Computed values

1. In0.9Sc0.1TaO4 (P2/c), randomly mixed alloy: DFT-HSE06 gaps to the conduction edge at other points (near k = (0.12, 0, −0.36)) 5.55 eV, gaps to the conduction edge at other points (zone-boundary point k = (0, 0.5, 0)) 5.61 eV, gaps to the conduction edge at other points (near k = (0.27, 0.5, −0.36)) 5.62 eV, gaps to the conduction edge at other points (Γ) 5.71 eV, gaps to the conduction edge at other points (near k = (0.36, 0, 0.39)) 5.74 eV, gaps to the conduction edge at other points (near k = (0.05, 0.5, −0.34)) 5.78 eV
2. SrMnIrO6 (P312), neutral missing strontium atom (v(Sr)), Sr-rich chemical potentials: r2SCAN+U change of net moment 0.0 μB
3. AgCd2AlO4 (I-42m), Cd vacancy: r2SCAN with HSE06 band edges (remark: further charges may be stable) transition level above valence band (-1/-2) 1.21 eV, transition level below conduction band (-1/-2) 0.15 eV
4. C6H6CdN10O2S (P-1): r2SCAN+rVV10 layer thickness between outermost nuclei 9.11 Å, layer spacing in the crystal 8.90 Å, shortest contact between layers 2.27 Å
5. La3FeO7 (Cmcm), (001) surface plane, terminated by a half layer of LaFe over 2 O, from the bulk band edges: DFT-HSE06 electron affinity 5.95 eV
6. ScNb4C4 (I4/m), (101) surface plane, terminated by Nb over C and Nb: DFT-r2SCAN outer atoms move out from slab middle (Nb) -0.17 Å
7. monoclinic HfO2, lithium–indium defect pair (Li(i)–In(Hf)): DFT-HSE06 (remark: shallow levels aren't counted) highest stable charge 1 e
8. alpha-Bi2O3 (P2_1/c), zirconium substituting for bismuth (Zr(Bi)), crystallographic site 4e, x/a = 0.46, y/b = 0.54, z/c = 0.72: DFT-HSE06 (remark: further charges may be stable) transition level above valence band (+1/-1) 2.78 eV, transition level below conduction band (+1/-1) 0.59 eV
9. Co2ScSnO6 (R3), (11-20) surface plane, terminated by O over 2 O, from the bulk band edges: r2SCAN+U ionization potential 6.79 eV
10. MoS2 (P6_3/mmc), fluorine substituting for sulfur (F(S)): r2SCAN+rVV10 with HSE06 band edges (remark: The perfect crystal gains by a distortion that a defect or a carrier set off in another calculation, so it is probably unstable at 0 K, and these numbers are for the undistorted form) zero phonon line (electron capture at charge +1) 0.99 eV, relaxation energy (electron capture at charge +1) 0.29 eV, mean phonon energy (electron capture at charge +1) 27 meV, lower bound on the Huang Rhys factor (electron capture at charge +1) 10.7, classical barrier to nonradiative capture (electron capture at charge +1) 0.41 eV, emission peak if radiative (electron capture at charge +1) 0.69 eV
11. CuAl0.643B0.357Se2 (I-42d), randomly mixed alloy: DFT-r2SCAN volume 19.8 Å³ per atom
12. Rb2C2O4 (Pbam), (111) surface plane, terminated by O over Rb, from the bulk band edges: DFT-HSE06 electron affinity 1.43 eV
13. L12 TiPt3 (Pm-3m), (110) surface, ending in half a plane of Pt over TiPt: DFT-r2SCAN outer atoms move out from slab middle (Pt) -0.12 Å
14. ordered Sr0.5Ca0.5Se (P4/nmm), lithium substituting for calcium (Li(Ca)): r2SCAN+rVV10 with HSE06 band edges (remark: further charges may be stable) transition level above valence band (0/-1) 0.49 eV, transition level below conduction band (0/-1) 2.51 eV
15. ThAu (Cmcm), (001) surface plane, terminated by ThAu over ThAu: DFT-r2SCAN outer atoms move out from slab middle (Th) -0.10 Å, outer atoms move out from slab middle (Au) -0.10 Å
16. D023 MnPd3 (I4/mmm), neutral Pd vacancy, site 4e at 0 0 0.37, Pd-rich: DFT-r2SCAN formation energy 1.45 eV